Simulation summary

Calculations on the (110) face of ScPtNiSn (No. 216) (9.0 Å thin film) with r2SCAN meta-GGA yield a work function φ of 3.8 eV.
Calculations on the (11-20) face of Sc₄InC₂S (No. 187) (8.4 Å thin film) with r2SCAN meta-GGA yield a work function φ of 3.3 eV.
With GGA-PBEsol, we obtain for the (110) face of VMnFeAl (No. 216) (8.0 Å thin film) (remark: doubtful) a work function φ of 4.8 eV.
With HSE06 hybrid DFT, we obtain for the (110) face of MgMo₄Ir₅ (No. 123) (5.9 Å thin film) a work function φ of 4.7 eV.
With r2SCAN meta-GGA, we obtain for a film, in (11-20) orientation, of AgCu₂ (t_film ≈ 8 Å, surface ∥ parent {211}_cubic) a work function φ of 4.4 eV.
With GGA-PBEsol, we obtain for the (010) face of CaZn₂AlSi (No. 44) (12.3 Å thin film) a work function φ of 3.9 eV.
Calculations on the (110) face of Ta₅Cu (No. 12) (6.4 Å thin film) with HSE12s yield a work function φ of 4.0 eV.
With WC, we obtain for a film, in (11-20) orientation, of LaHg₂ (around 8 Å in thickness) a work function φ of 3.9 eV.